Simulation summary

| formula | symmetry | case | theory | remark | result |
|---|---|---|---|---|---|
| InGa4As3Sb2 | R3m | - | SG4 | doubtful: it includes the strain energy of another functional's geometry | ΔE_f -0.14 eV per atom |
| MoS6Te4W4 | No. 8 | free-standing 2D crystal, 2 monolayers | r²SCAN+D3(BJ) | - | calculated direct gap E_g,dir 1.006 eV |
| Ir6Ti5Zn | No. 12 | neutral zinc-on-titanium antisite defect (Zn(Ti)) (site 3 of 3), 24-atom supercell, referenced to the pure elements | rev-vdW-DF2 | doubtful: it includes the strain energy of another functional's geometry | defect formation energy 0.43 eV |
| ilmenite-type GeMgO3 | No. 148 | titanium replacing germanium (Ti(Ge)), site fraction 1/8 | GGA-PBEsol | - | ΔE_sub -3.77 eV |
| C2CrTa(110) slab | No. 123 | d_slab = 4.3 Å | v2-sregTM | doubtful | spin polarization P close to the Fermi level 30.81 %; maximum atom-resolved spin moment 1.666 μ_B |
| Bi2Ga14Se7Te12 | No. 1 | intermediate defect pair | r²SCAN+rVV10 | doubtful: it includes the strain energy of another functional's geometry | pair interaction energy (negative = attractive) -0.025 eV |
| Sc2VAlO6 | R3 | Si substituting for Al, 1 in 4 | GGA-PBEsol | - | ΔE_sub 1.41 eV |
| GdPd2Si3 | No. 191 | - | PET-OMat-S (machine-learned potential) | - | ΔE_f -0.61 eV per atom |
| Cd2S3Se3Zn4 | No. 156 | phosphorus replacing sulfur (P(S)) (site 1 of 3), site fraction 1/12 | r²SCAN | - | lattice constant a 3.978 angstrom; lattice parameter c 20.08 angstrom; ⟨d_NN⟩ (dopant site, 4-fold coordination) 2.355 angstrom; ΔV_atom/V_atom -0.230 % |
| Zr5Ga3O | P63/mcm | Hf substituting for Zr (17-fold site), 1 in 20 | r²SCAN | - | lattice constant a 8.035 angstrom; lattice parameter c 5.704 angstrom; ⟨d_NN⟩ (dopant site, 2-fold coordination) 2.326 angstrom; ΔV_atom/V_atom -0.273 % |
| Cs3YF6 | P-1 | Cl substituting for F (site 1 of 3), 1 in 18 | DD-r²SCANH | - | calculated largest eigenvalue gap in the neighborhood of the Fermi level 9.945 eV; calculated ε(lowest unoccupied) − ε(highest occupied) 9.945 eV |
| PtSeTe | P21/m | (010) surface, 7.8 Å film | GGA-PBEsol | - | surface energy per unit area 0.97 J/m^2 |
| CsKO(001) slab | No. 12 | d_slab = 20.3 Å | GGA-PBEsol | - | average distance from each atom to its closest neighbor 2.642 angstrom; geometric slab thickness excluding atomic radii 19.48 angstrom; shortest nearest-neighbor distance 2.579 angstrom |
| Al3NbPt12 | No. 123 | neutral platinum-on-aluminum antisite defect (Pt(Al)) (site 2 of 2), 32-atom supercell, referenced to the pure elements | r²SCAN+SOC | doubtful: it includes the strain energy of another functional's geometry | defect formation energy 3.08 eV |
| Co2V2Zn | No. 127 | - | GGA-PBEsol | without LO-TO splitting | top zone-centre optical mode 329 cm^-1 |
| AlCo4Ga3 | No. 123 | - | HSE | - | calculated electronic band gap 0.00 eV |
| ilmenite-type Cl3MnNa(0001) slab | - | d_slab = 12.3 Å | r²SCAN | - | VBM depth below vacuum 7.09 eV |
| TaSi4C5 | P3m1 | Bi substituting for Ta, 1 in 4 | SCAN | - | density of states within about 0.4 eV of the Fermi energy 0.163 states/eV per atom |
| InMg2PtSr(100) slab | No. 107 | d_slab = 13.1 Å | GGA-PBEsol | - | density of states within about 0.2 eV of the Fermi energy 0.561 states/eV per atom |
| CdF6Hf(001) slab | No. 225 | d_slab = 8.4 Å | HISS+SOC | - | calculated electronic band gap 8.62 eV |
| F5Rb2Ti(010) slab | No. 71 | d_slab = 12.6 Å | HSEsol | - | maximum atom-resolved spin moment 0.781 μ_B |
| TbAgTe2 | P-421m | - | SCAN+rVV10 | not the ground state; doubtful: it includes the strain energy of another functional's geometry | ΔE_f -1.00 eV per atom |
| CoNi2Pt3 | No. 12 | neutral platinum-on-nickel antisite defect (Pt(Ni)) (site 3 of 3), 36-atom supercell | r²SCAN | - | average displacement of first-nearest-neighbor atoms away from the defect site 0.039 angstrom; max. displacement of host atoms 0.066 angstrom |
| BiNa2Rb | No. 225 | - | PET-MAD-S 1.6 (machine-learned potential) | - | mean atomic volume 32.1 Å³ per atom |
| Fe5GeNi6(001) slab | No. 71 | d_slab = 10.5 Å | r²SCAN | - | magnetic moment 1.53 μ_B/atom |
| wurtz-stannite CdGeLi2O4 | - | bismuth replacing germanium (Bi(Ge)), site fraction 1/4 | HSE | - | calculated largest eigenvalue gap in the neighborhood of the Fermi level 1.540 eV; calculated ε(lowest unoccupied) − ε(highest occupied) 1.131 eV; net spin magnetisation per cell 1 μ_B; maximum atom-resolved spin moment 0.208 μ_B |
| AlAu(001) slab | No. 129 | d_slab = 10.5 Å | vdW-DF-cx | doubtful | density of states within about 0.2 eV of the Fermi energy 0.284 states/eV per atom |
| AsOY(100) slab | No. 44 | d_slab = 9.8 Å | SG4 | doubtful: the cell's symmetry or starting geometry may have kept it from a lower structure | density of states within about 0.2 eV of the Fermi energy 0.396 states/eV per atom |
| SnGe2Si5 | Pm | Ga substituting for Ge (next to 3 Si and 1 Sn), 1 in 8 | r²SCAN | - | ΔE_sub 0.39 eV |
| La2Ni3Ru | No. 166 | - | r²SCAN-L | - | density of states within about 0.4 eV of the Fermi energy 0.795 states/eV per atom |
| Co2PdSi2 | P4/mbm | - | r²SCAN | - | lattice constant a 6.626 angstrom; lattice parameter c 2.624 angstrom; density 8.084 g/cc; average distance from each atom to its closest neighbor 2.377 angstrom; shortest nearest-neighbor distance 2.341 angstrom |
| ZrTa2C3 | C2/c | (010) surface, 14.3 Å film | MVS | - | E_vac − E_F 3.11 eV |